Relaxed structures from a DFT study of the etch step (*Ge)(*GeH)2GeH + CF2(g) → (*Ge)(*GeH)GeH-CF2-*GeH (CF2 inserting into the Ge-Ge chain bond) on Ge(110), with one H on each top Ge atom

They can include metastable forms, forms that only their symmetry keeps from distorting, and reference structures, such as a clean host or a free molecule. Many lattices were held, and may come from another functional. Learned potentials proposed many of the starting structures, and made any amorphous part.

A slab (1 C, 2 F, 60 Ge and 24 H atoms), relaxed in r2SCAN+rVV10 with the first 24 atoms held:
87
Lattice="11.9997 0 0 0 11.3135 0 0 0 25" pbc="T T F"
H 2 0.518 6
H 6 0.518 6
H 10 0.518 6
H 0 3.724 6
H 4 3.724 6
H 8 3.724 6
H 2 6.175 6
H 6 6.175 6
H 10 6.175 6
H 0 9.381 6
H 4 9.381 6
H 8 9.381 6
Ge 2 1.414 7.253
Ge 6 1.414 7.253
Ge 10 1.414 7.253
Ge 0 2.828 7.253
Ge 4 2.828 7.253
Ge 8 2.828 7.253
Ge 2 7.071 7.253
Ge 6 7.071 7.253
Ge 10 7.071 7.253
Ge 0 8.485 7.253
Ge 4 8.485 7.253
Ge 8 8.485 7.253
Ge 10.001 0 9.238
Ge 0.001 4.242 9.239
Ge 4 4.243 9.239
Ge 8.001 4.243 9.24
Ge 2 5.657 9.238
Ge 6.001 5.656 9.237
Ge 10.001 5.657 9.238
Ge 0.001 9.898 9.241
Ge 4.001 9.899 9.24
Ge 8.003 9.898 9.24
Ge 2.001 11.312 9.238
Ge 6.002 11.311 9.235
Ge 2.002 1.411 11.236
Ge 6.003 1.413 11.229
Ge 10.001 1.411 11.236
Ge 0.002 2.829 11.238
Ge 4.002 2.829 11.237
Ge 8.003 2.83 11.239
Ge 2.001 7.068 11.236
Ge 6.003 7.066 11.237
Ge 10.001 7.064 11.239
Ge 0 8.487 11.242
Ge 4.002 8.484 11.239
Ge 8.002 8.484 11.24
Ge 2.002 0 13.235
Ge 9.999 0.006 13.24
Ge 4.002 4.245 13.233
Ge 8 4.228 13.248
Ge 11.999 4.24 13.238
Ge 1.999 5.656 13.234
Ge 6.006 5.653 13.236
Ge 9.996 5.652 13.237
Ge 4.001 9.897 13.237
Ge 8.004 9.897 13.239
Ge 11.998 9.902 13.24
Ge 6.003 11.309 13.221
Ge 2.003 1.431 15.212
Ge 5.997 1.428 15.192
Ge 10 1.421 15.229
Ge 4.002 2.816 15.206
Ge 8 2.807 15.237
Ge 11.998 2.812 15.217
Ge 2 7.084 15.211
Ge 6.001 7.081 15.214
Ge 10 7.081 15.214
Ge -0.001 8.469 15.216
Ge 4.002 8.469 15.215
Ge 8 8.469 15.218
H 5.96 0.494 16.425
H 2.01 0.526 16.469
H 10.019 0.499 16.471
H 0.003 3.719 16.474
H 4.013 3.711 16.463
H 7.981 3.729 16.47
H 2.001 6.178 16.468
H 6 6.176 16.472
H 9.999 6.177 16.472
H -0.001 9.37 16.477
H 4.002 9.373 16.474
H 7.999 9.376 16.475
C 7.506 1.238 18.348
F 7.49 0.014 18.81
F 6.531 1.842 18.978

A slab (1 C, 2 F, 60 Ge and 24 H atoms), relaxed in r2SCAN+rVV10 with the first 24 atoms held:
87
Lattice="11.9997 0 0 0 11.3135 0 0 0 25" pbc="T T F"
H 2 0.518 6
H 6 0.518 6
H 10 0.518 6
H 0 3.724 6
H 4 3.724 6
H 8 3.724 6
H 2 6.175 6
H 6 6.175 6
H 10 6.175 6
H 0 9.381 6
H 4 9.381 6
H 8 9.381 6
Ge 2 1.414 7.253
Ge 6 1.414 7.253
Ge 10 1.414 7.253
Ge 0 2.828 7.253
Ge 4 2.828 7.253
Ge 8 2.828 7.253
Ge 2 7.071 7.253
Ge 6 7.071 7.253
Ge 10 7.071 7.253
Ge 0 8.485 7.253
Ge 4 8.485 7.253
Ge 8 8.485 7.253
Ge 0 4.243 9.236
Ge 4.005 4.24 9.235
Ge 2.004 5.652 9.232
Ge 6.003 5.656 9.238
Ge 9.997 5.656 9.239
Ge -0.001 9.901 9.236
Ge 4.006 9.901 9.24
Ge 7.996 9.901 9.239
Ge 2.002 11.311 9.234
Ge 9.997 11.312 9.231
Ge 6.002 0.009 9.253
Ge 7.999 4.239 9.251
Ge 2.003 1.411 11.227
Ge 10.004 1.411 11.224
Ge 0.002 2.83 11.23
Ge 4.001 2.83 11.231
Ge 2.003 7.072 11.219
Ge 6.007 7.062 11.239
Ge 9.995 7.072 11.234
Ge 0 8.48 11.223
Ge 4.007 8.483 11.235
Ge 7.997 8.495 11.242
Ge 6.002 1.418 11.266
Ge 8.005 2.826 11.261
Ge 3.992 4.255 13.212
Ge 11.995 4.256 13.214
Ge 1.993 5.665 13.21
Ge 9.992 5.671 13.239
Ge 0.012 9.889 13.213
Ge 4.01 9.888 13.237
Ge 2.007 11.302 13.213
Ge 10.014 11.301 13.205
Ge 6.013 0.003 13.274
Ge 7.991 4.239 13.27
Ge 5.997 5.662 13.25
Ge 8.009 9.897 13.253
Ge 1.969 1.425 15.169
Ge 10.098 1.391 15.172
Ge 0.027 2.816 15.169
Ge 3.895 2.848 15.176
Ge 1.993 7.069 15.196
Ge 6.004 7.086 15.229
Ge 10.017 7.106 15.22
Ge 0.016 8.484 15.199
Ge 3.99 8.451 15.215
Ge 8.007 8.475 15.234
Ge 5.597 1.17 15.387
Ge 8.396 3.07 15.385
H 5.049 0.098 16.348
H 8.946 4.14 16.348
H 1.994 0.545 16.442
H 10.129 0.503 16.434
C 6.997 2.119 16.447
H 0.004 3.693 16.443
H 3.867 3.727 16.435
H 1.978 6.158 16.447
H 6.009 6.166 16.475
H 10.05 6.223 16.489
H 3.954 9.331 16.486
H 0.031 9.394 16.451
H 7.998 9.392 16.481
F 7.642 1.231 17.287
F 6.357 3.007 17.29

A slab (1 C, 2 F, 60 Ge and 24 H atoms), relaxed in r2SCAN+rVV10 with the first 24 atoms held:
87
Lattice="11.9997 0 0 0 11.3135 0 0 0 25" pbc="T T F"
H 2 0.518 6
H 6 0.518 6
H 10 0.518 6
H 0 3.724 6
H 4 3.724 6
H 8 3.724 6
H 2 6.175 6
H 6 6.175 6
H 10 6.175 6
H 0 9.381 6
H 4 9.381 6
H 8 9.381 6
Ge 2 1.414 7.253
Ge 6 1.414 7.253
Ge 10 1.414 7.253
Ge 0 2.828 7.253
Ge 4 2.828 7.253
Ge 8 2.828 7.253
Ge 2 7.071 7.253
Ge 6 7.071 7.253
Ge 10 7.071 7.253
Ge 0 8.485 7.253
Ge 4 8.485 7.253
Ge 8 8.485 7.253
Ge 10 0.001 9.238
Ge -0.001 4.241 9.241
Ge 3.999 4.243 9.235
Ge 7.999 4.241 9.24
Ge 1.999 5.657 9.238
Ge 6 5.657 9.238
Ge 9.999 5.656 9.238
Ge 4 9.9 9.24
Ge 8.002 9.899 9.24
Ge 11.998 9.898 9.24
Ge 1.999 11.312 9.238
Ge 6.001 11.311 9.237
Ge 1.997 1.405 11.24
Ge 6.002 1.406 11.239
Ge 10 1.406 11.241
Ge -0.001 2.827 11.24
Ge 4 2.817 11.224
Ge 8 2.827 11.238
Ge 1.999 7.072 11.233
Ge 6 7.073 11.233
Ge 10 7.065 11.238
Ge -0.001 8.487 11.241
Ge 4 8.491 11.243
Ge 8.002 8.487 11.24
Ge 0 4.237 13.238
Ge 7.999 4.238 13.234
Ge 4 4.251 13.209
Ge 1.995 5.657 13.227
Ge 6.004 5.658 13.225
Ge 9.999 5.652 13.236
Ge 8.001 9.89 13.247
Ge 11.995 9.891 13.248
Ge 1.998 11.31 13.243
Ge 5.997 11.308 13.24
Ge 9.998 11.312 13.246
Ge 3.996 9.894 13.251
Ge 2.001 1.437 15.225
Ge 6.002 1.433 15.22
Ge 9.997 1.434 15.221
Ge 4.004 2.814 15.171
Ge 7.997 2.82 15.216
Ge 11.998 2.821 15.225
Ge 2.002 7.064 15.218
Ge 5.996 7.064 15.218
Ge 9.998 7.07 15.22
Ge 0.001 8.454 15.223
Ge 3.999 8.454 15.224
Ge 7.996 8.454 15.224
H 2.024 0.535 16.482
H 5.984 0.538 16.475
H 9.993 0.53 16.478
H 7.996 3.725 16.463
H 11.997 3.732 16.477
H 2.013 6.142 16.463
H 5.986 6.14 16.463
H 9.998 6.158 16.471
H 0.003 9.359 16.48
H 4 9.357 16.482
H 7.994 9.36 16.481
H 3.984 3.985 16.63
C 4.035 3.949 17.857
F 3.045 3.187 18.335
F 5.172 3.369 18.254

A slab (1 C, 2 F, 60 Ge and 24 H atoms), relaxed in r2SCAN+rVV10 with the first 24 atoms held:
87
Lattice="11.9997 0 0 0 11.3135 0 0 0 25" pbc="T T F"
H 2 0.518 6
H 6 0.518 6
H 10 0.518 6
H 0 3.724 6
H 4 3.724 6
H 8 3.724 6
H 2 6.175 6
H 6 6.175 6
H 10 6.175 6
H 0 9.381 6
H 4 9.381 6
H 8 9.381 6
Ge 2 1.414 7.253
Ge 6 1.414 7.253
Ge 10 1.414 7.253
Ge 0 2.828 7.253
Ge 4 2.828 7.253
Ge 8 2.828 7.253
Ge 2 7.071 7.253
Ge 6 7.071 7.253
Ge 10 7.071 7.253
Ge 0 8.485 7.253
Ge 4 8.485 7.253
Ge 8 8.485 7.253
Ge 1.996 -0.001 9.238
Ge 5.996 0 9.238
Ge 9.998 -0.001 9.237
Ge 3.996 4.244 9.236
Ge 7.997 4.243 9.239
Ge 11.997 4.244 9.239
Ge 1.997 5.658 9.238
Ge 5.996 5.657 9.238
Ge 9.996 5.658 9.239
Ge 3.997 9.898 9.241
Ge 7.997 9.901 9.238
Ge 11.996 9.898 9.24
Ge 1.992 1.41 11.237
Ge 5.995 1.411 11.237
Ge 9.994 1.41 11.236
Ge 3.993 2.827 11.23
Ge 7.994 2.829 11.235
Ge 11.992 2.83 11.237
Ge 1.992 7.071 11.237
Ge 5.993 7.071 11.235
Ge 9.992 7.069 11.238
Ge 3.993 8.49 11.243
Ge 7.992 8.49 11.238
Ge 11.992 8.488 11.24
Ge 1.996 0 13.237
Ge 5.997 0.007 13.241
Ge 9.996 -0.001 13.235
Ge 3.997 4.247 13.22
Ge 7.999 4.239 13.233
Ge 11.997 4.239 13.238
Ge 1.995 5.658 13.234
Ge 6 5.656 13.23
Ge 9.998 5.656 13.235
Ge 3.999 9.901 13.243
Ge 7.994 9.9 13.239
Ge 11.995 9.897 13.24
Ge 1.997 1.43 15.214
Ge 6.001 1.44 15.217
Ge 9.992 1.43 15.211
Ge 3.996 2.815 15.187
Ge 7.998 2.824 15.214
Ge 11.994 2.814 15.218
Ge 2.001 7.083 15.215
Ge 6 7.072 15.216
Ge 9.998 7.08 15.216
Ge -0.001 8.467 15.217
Ge 4.004 8.466 15.218
Ge 7.997 8.465 15.214
H 3.99 3.734 16.433
H 2.013 0.53 16.475
H 5.992 0.538 16.468
H 9.994 0.525 16.468
H -0.001 3.718 16.476
H 8.011 3.728 16.459
H 2.004 6.173 16.47
H 6 6.158 16.468
H 10 6.173 16.471
H 0.001 9.372 16.475
H 4.005 9.368 16.478
H 7.997 9.368 16.473
C 5.322 3.31 18.449
F 4.855 2.135 18.797
F 4.573 4.161 19.105

A slab (1 C, 2 F, 60 Ge and 24 H atoms), relaxed in r2SCAN+rVV10 with the first 24 atoms held:
87
Lattice="11.9997 0 0 0 11.3135 0 0 0 25" pbc="T T F"
H 2 0.518 6
H 6 0.518 6
H 10 0.518 6
H 0 3.724 6
H 4 3.724 6
H 8 3.724 6
H 2 6.175 6
H 6 6.175 6
H 10 6.175 6
H 0 9.381 6
H 4 9.381 6
H 8 9.381 6
Ge 2 1.414 7.253
Ge 6 1.414 7.253
Ge 10 1.414 7.253
Ge 0 2.828 7.253
Ge 4 2.828 7.253
Ge 8 2.828 7.253
Ge 2 7.071 7.253
Ge 6 7.071 7.253
Ge 10 7.071 7.253
Ge 0 8.485 7.253
Ge 4 8.485 7.253
Ge 8 8.485 7.253
Ge 2.001 0.001 9.239
Ge 6.002 -0.001 9.236
Ge 10.003 0 9.237
Ge 0.004 4.244 9.239
Ge 4.004 4.244 9.238
Ge 8.005 4.243 9.238
Ge 2.003 5.658 9.238
Ge 6.005 5.657 9.237
Ge 10.005 5.658 9.238
Ge 0.002 9.899 9.24
Ge 4.001 9.9 9.239
Ge 8.002 9.9 9.239
Ge 2.008 1.413 11.238
Ge 6.009 1.414 11.231
Ge 10.012 1.412 11.235
Ge 0.01 2.835 11.24
Ge 4.009 2.832 11.236
Ge 8.012 2.828 11.232
Ge 2.006 7.072 11.235
Ge 6.01 7.07 11.235
Ge 10.007 7.07 11.236
Ge 0.007 8.491 11.243
Ge 4.008 8.488 11.238
Ge 8.009 8.49 11.239
Ge 2.006 0.002 13.238
Ge 6.004 0.004 13.228
Ge 10.004 0.006 13.238
Ge 0.006 4.248 13.24
Ge 4.007 4.248 13.231
Ge 8.009 4.237 13.232
Ge 2.007 5.663 13.234
Ge 6.011 5.657 13.232
Ge 10.004 5.66 13.235
Ge 0.004 9.903 13.243
Ge 4.006 9.899 13.238
Ge 8.004 9.903 13.238
Ge 2.008 1.436 15.213
Ge 5.996 1.424 15.208
Ge 10.008 1.424 15.224
Ge 0.004 2.819 15.217
Ge 4.008 2.82 15.204
Ge 8 2.799 15.21
Ge 2.005 7.087 15.214
Ge 6.007 7.084 15.211
Ge 10.001 7.09 15.213
Ge 0.004 8.472 15.218
Ge 4.006 8.471 15.216
Ge 8.002 8.478 15.218
H 7.995 3.752 16.429
H 2.014 0.532 16.472
H 5.98 0.517 16.452
H 10.019 0.51 16.472
H 0.006 3.722 16.476
H 4.014 3.717 16.459
H 2.006 6.178 16.469
H 6.009 6.176 16.467
H 9.999 6.181 16.468
H 0.004 9.373 16.479
H 4.01 9.373 16.476
H 8 9.382 16.476
C 7.982 2.034 18.379
F 6.948 2.607 18.941
F 9.02 2.599 18.944

A slab (1 C, 2 F, 60 Ge and 24 H atoms), relaxed in r2SCAN+rVV10 with the first 24 atoms held:
87
Lattice="11.9997 0 0 0 11.3135 0 0 0 25" pbc="T T F"
H 2 0.518 6
H 6 0.518 6
H 10 0.518 6
H 0 3.724 6
H 4 3.724 6
H 8 3.724 6
H 2 6.175 6
H 6 6.175 6
H 10 6.175 6
H 0 9.381 6
H 4 9.381 6
H 8 9.381 6
Ge 2 1.414 7.253
Ge 6 1.414 7.253
Ge 10 1.414 7.253
Ge 0 2.828 7.253
Ge 4 2.828 7.253
Ge 8 2.828 7.253
Ge 2 7.071 7.253
Ge 6 7.071 7.253
Ge 10 7.071 7.253
Ge 0 8.485 7.253
Ge 4 8.485 7.253
Ge 8 8.485 7.253
Ge 2 0 9.237
Ge 6 0 9.237
Ge 10 0.002 9.238
Ge 0.001 4.244 9.24
Ge 4.002 4.243 9.239
Ge 8.002 4.245 9.239
Ge 2.002 5.657 9.238
Ge 6.002 5.657 9.238
Ge 10.001 5.659 9.239
Ge 0 9.9 9.238
Ge 4 9.899 9.239
Ge 8 9.901 9.238
Ge 2.005 1.411 11.236
Ge 6.008 1.413 11.233
Ge 10.005 1.413 11.237
Ge 0.006 2.831 11.239
Ge 4.006 2.827 11.234
Ge 8.007 2.833 11.238
Ge 2.006 7.072 11.235
Ge 6.007 7.073 11.234
Ge 10.004 7.073 11.237
Ge 0.005 8.49 11.239
Ge 4.007 8.49 11.24
Ge 8.005 8.493 11.241
Ge 2.003 0.002 13.236
Ge 6.003 0.012 13.237
Ge 10 0.006 13.239
Ge 0.003 4.245 13.236
Ge 4.005 4.247 13.226
Ge 8.003 4.242 13.241
Ge 2.003 5.659 13.233
Ge 6.004 5.66 13.233
Ge 10.002 5.659 13.235
Ge 0.001 9.904 13.237
Ge 4.006 9.905 13.238
Ge 7.998 9.905 13.241
Ge 2.005 1.432 15.213
Ge 6.01 1.431 15.221
Ge 10.001 1.437 15.216
Ge 0.005 2.82 15.216
Ge 4.008 2.812 15.197
Ge 8.001 2.823 15.225
Ge 2.002 7.087 15.211
Ge 5.999 7.082 15.214
Ge 10.001 7.087 15.212
Ge 0.001 8.473 15.214
Ge 4.002 8.474 15.215
Ge 7.998 8.471 15.216
H 3.99 3.73 16.442
H 2.01 0.528 16.472
H 6.001 0.508 16.454
H 10.004 0.529 16.471
H 0.007 3.725 16.473
H 8.002 3.726 16.473
H 2.004 6.18 16.468
H 5.997 6.171 16.469
H 10.002 6.181 16.469
H 0.004 9.375 16.473
H 4.002 9.376 16.475
H 7.998 9.372 16.476
C 5.116 2.639 18.507
F 4.24 1.676 18.659
F 4.659 3.613 19.251
